Compound & Symmetry & Case & Theory & Remark & Result \\
\hline
monoclinic Hf3Ta2Co2 intermetallic & C2/m & at 4 GPa & DFT-PBEsol & - & DOS within ~0.2 eV of E_F 0.788 states/eV per atom \\
fcc Ir & Fm-3m & +3% biaxial strain in the (110) plane & optB88-vdW & - & DOS within ~0.2 eV of E_F 1.085 states/eV per atom; mean magnitude of the group velocity on the Fermi surface 6.914 10⁵ m/s; strain energy per atom 52.84 meV per atom; mean biaxial stress (tension positive) 18.34 GPa \\
Ni2CuSn & Fm-3m & +2% uniaxial strain along [110] & DFT-PBEsol & - & DOS within ~0.2 eV of E_F 0.558 states/eV per atom; mean magnitude of the group velocity on the Fermi surface 5.959 10⁵ m/s; strain energy per atom 0.506 meV per atom; uniaxial stress (+ tensile, − compressive) 0.518 GPa \\
tetragonal TiRhCu2 intermetallic & I4/mmm & ε = +3% along [100], all other strain components zero & r2SCAN-L & - & DOS within ~0.2 eV of E_F 0.449 states/eV per atom; mean magnitude of the group velocity on the Fermi surface 3.622 10⁵ m/s \\
trigonal Co2Al2Sn intermetallic & P-3m1 & constrained to the Co2Al2Ge lattice & hybrid DFT (HSE06) & - & DOS within ~0.2 eV of E_F 0.365 states/eV per atom \\
rhombohedral Ni3Te4 (nickel telluride) & R-3m & - & optB88-vdW & - & DOS within ~0.2 eV of E_F 0.741 states/eV per atom \\
Ba2Au6In & Fm-3m & - & DFT (r2SCAN) & doubtful & DOS within ~0.2 eV of E_F 0.237 states/eV per atom \\
monoclinic Pd2PtB2 (palladium platinum boride) & C2 & - & DFT-PBEsol & - & DOS within ~0.2 eV of E_F 0.144 states/eV per atom \\
Ti & P6/mmm & +3.6% shear strain between [11-20] and [1-100] & DFT (LDA) & - & DOS within ~0.2 eV of E_F 1.009 states/eV per atom; mean magnitude of the group velocity on the Fermi surface 2.339 10⁵ m/s; strain energy per atom 3.652 meV per atom; tangential stress 2.057 GPa \\
tetragonal Pt5Cu intermetallic & P4/mmm & - & SCAN & - & DOS within ~0.2 eV of E_F 1.446 states/eV per atom \\
rhombohedral TiSe2 (titanium selenide) & R-3m & at 4 GPa & DFT (LDA) & - & DOS within ~0.2 eV of E_F 0.349 states/eV per atom; mean magnitude of the group velocity on the Fermi surface 4.261 10⁵ m/s \\
tetragonal ScMnAu2 intermetallic & P4/mmm & constrained to the ScMnPt2 lattice & DFT (r2SCAN) & - & DOS within ~0.2 eV of E_F 0.609 states/eV per atom; mean magnitude of the group velocity on the Fermi surface 5.661 10⁵ m/s; spin polarization near the Fermi level -20.60 %; largest single-site spin moment (m_max) 3.847 Bohr magnetons \\
tetragonal BaNiO5PdY & P4mm & constrained to the BaYCuNiO5 lattice & DFT (LDA) & - & DOS within ~0.2 eV of E_F 0.267 states/eV per atom \\
Zr4Pd5In & P4/mmm & -1% uniaxial strain along [110] & vdW-DF2 & - & DOS within ~0.2 eV of E_F 1.066 states/eV per atom \\
trigonal Hf2Co3Si4 (hafnium cobalt silicide) & P-3m1 & - & DFT-PBEsol & - & DOS within ~0.2 eV of E_F 0.699 states/eV per atom \\
tetragonal As4CdGe2Mn & I-4 & - & DFT-PBEsol & - & DOS within ~0.2 eV of E_F 0.217 states/eV per atom; spin polarization near the Fermi level -21.94 %; largest single-site spin moment (m_max) 3.797 Bohr magnetons \\
Na2CuSnCl6 & R3 & - & hybrid DFT (HSE06) & - & DOS within ~0.2 eV of E_F 0.176 states/eV per atom \\
monoclinic Al3Se2Te2 & C2/m & under biaxial strain of +1.5% in the (100) plane, other dimensions fixed & hybrid DFT (HSE06) & - & DOS within ~0.2 eV of E_F 0.213 states/eV per atom; strain energy per atom 4.014 meV per atom; mean biaxial stress (tension positive) 1.750 GPa \\
hexagonal NbC2 (niobium carbide) & P6/mmm & - & DFT (LDA) & - & DOS within ~0.2 eV of E_F 0.442 states/eV per atom; mean magnitude of the group velocity on the Fermi surface 8.494 10⁵ m/s \\
A15-type GeV3 & - & ε = +1.5% along [110], all other strain components zero & vdW-DF3-opt1 & - & DOS within ~0.2 eV of E_F 1.544 states/eV per atom; strain energy per atom 1.680 meV per atom; uniaxial stress (+ tensile, − compressive) 3.560 GPa \\
V3CoNi2Si3 & P3m1 & - & DFT-PBEsol & - & DOS within ~0.2 eV of E_F 0.862 states/eV per atom \\
tetragonal Cr2Co3Cu intermetallic & P4/mmm & - & DFT-PBEsol & - & DOS within ~0.2 eV of E_F 1.195 states/eV per atom; spin polarization near the Fermi level -14.61 %; largest single-site spin moment (m_max) 0.310 Bohr magnetons \\
monoclinic AlAs2In3N2 & Cm & - & DFT-PBEsol & - & DOS within ~0.2 eV of E_F 0.149 states/eV per atom \\
tetragonal Cs2MnBr4 (cesium manganese bromide) & I4/mmm & constrained to the Cs2MnCl4 lattice & DFT (LDA) & - & DOS within ~0.2 eV of E_F 0.084 states/eV per atom; spin polarization near the Fermi level -32.59 %; largest single-site spin moment (m_max) 4.168 Bohr magnetons \\